DFT results

crystal	space group	system	theory	remark	result
amorphous oxide with a metal composition of In:Ga:Zn = 2:3:1	-	In atom (neighbours O at 2.10, 2.15, 2.18, 2.18, 2.25 and 2.39 Å; nearest metal Ga at 3.07 Å; 4.1 Å from the defect) at an O vacancy holding one H (charge 0; as H on metal; the missing O was bonded to 1 In and 2 Ga; nearest metals In at 2.0 Å, Zn at 2.2 Å, In at 3.1 Å, Ga at 3.2 Å and Ga at 3.2 Å)	r2SCAN meta-GGA	not checked against measurements; a learned potential made the glass; this method's Ga and In couplings were 30 to 70% too small in two measured radicals; the isotropic part lacks core polarization; this form is never the stable one in HSE06	isotropic ¹¹⁵In HFCC 247 MHz; principal value of A(¹¹⁵In) with the smallest magnitude 242 MHz; ¹¹⁵In hyperfine interaction along the principal axis of second-strongest coupling 243 MHz; ¹¹⁵In A-tensor principal value (largest by absolute value) 257 MHz
rock-salt MgO supercell with 4 of its 16 Mg atoms replaced by Be	-	one quasi-random cell, (111) film at +1% biaxial strain, space group P1, pseudocubic axes a ≤ b ≤ c, single domain at 0 K and fixed strain	r2SCAN+rVV10 with PBEsol's Born charges and ε∞	not checked against measurements; for one orientation of the dopants; r2SCAN+rVV10 misses the rise in permittivity seen in real (Be,Mg)O films	large-signal ε$_{r}$ (E ⊥ film plane, ±1 MV/cm) 9.31; out-of-plane polarization change ΔP$_{⊥}$ under an applied field of 1 MV/cm 0.74 μC/cm²; stored energy density at an out-of-plane field of 1 MV/cm 0.37 J/cm³
ZnGaInO$_{4}$	P2/m	platinum incorporated on the gallium sublattice, no cation disorder, net spin moment per supercell 1 μB in charge state 0 and 0 μB in charge state -1	HSE06 hybrid DFT	such values missed their lab check	photoluminescence linewidth at 0 K for recombination of a valence-band hole with the defect in charge state -1 0.46 eV
($\bar{1}$11) facet of monoclinic HfO$_{2}$ bearing 2.3 terminal and 2.3 bridging hydroxyl (OH) groups per square nanometer	-	reaction O-H* + SiMe3(NMe2) → O-SiMe3* + HNMe2 (SiMe3(NMe2) = (dimethylamino)trimethylsilane), 1.31 nm² surface unit cell	rev-vdW-DF2//r2SCAN+rVV10	r2SCAN+rVV10 missed its lab check on barriers; the reference surface relaxed to a lower form	ΔE‡ relative to the separated reactants -0.19 eV